First-principles data

Al substituting for Cu at the metastable form of the coincidence interface of Al-terminated θ-CuAl2(001) with N-terminated WC-type TaN(0001), one antisite atom per 1.08 nm², matched at 3:15 surface cells, rotated by 15°, TaN strained by 0.1% and -3.7% / r2SCAN (remark: not checked against measurements; an idealized interface, with no sites tried inside the TaN; the clean interface may be only metastable; a lower structure may exist; the fracture surfaces are metastable; the conductor would break within itself first) / ΔE$_{seg}$^s, bulk CuAl$_2$ substitutional site → CuAl$_2$ fracture surface, antisite atom (negative if segregation is favored) -0.88 eV
Si substituting for Cu at the coincidence interface of Al-terminated θ-CuAl2(001) with TiN(001), areal solute density 1/0.72 nm⁻², commensurate 1:4 surface cells, θ = 0°, ε(TiN) = 0.3%, 0.3% / r2SCAN (remark: not checked against measurements; an idealized interface, with no sites tried inside the TiN) / free-surface segregation energy from a substitutional site in bulk CuAl$_2$ (negative if bound), solute on the CuAl$_2$ fracture surface 0.03 eV